Compound & Symmetry & Functional & Remark & Magnetic moment per atom [μ_B/atom] \\
\hline
Ga4AlAs5 & R3m & DFT-r2SCAN & - & 0.00 \\
orthorhombic BaLaCuTeSe2 & Cmcm & DFT-HSE06 & - & 0.00 \\
monoclinic RuV3O8 & C2/m & r2SCAN+U & - & 0.42 \\
CoMnO2(OH)2 & Fdd2 & r2SCAN+U & - & 0.00 \\
orthorhombic KTlI2 & Amm2 & r2SCAN+rVV10 & - & 0.00 \\
monoclinic Ba3FeOsO7 & Cm & r2SCAN+U & the magnetic order is undecided & 0.17 \\
hexagonal YCuSn & P63mc & DFT-PBE & - & 0.00 \\
cubic ScPdPtGa & F-43m & DFT-PBE & - & 0.00 \\
rhombohedral Mg5Pt2Sn & R-3m & DFT-r2SCAN & - & 0.00 \\
rutile-type zirconium dioxide & - & DFT-HSE06 & - & 0.00 \\
LiCu2TaSe4 & Pma2 & DFT-PBE & - & 0.00 \\
rhombohedral Pb2ZrSnO6 & R3m & r2SCANh & - & 0.00 \\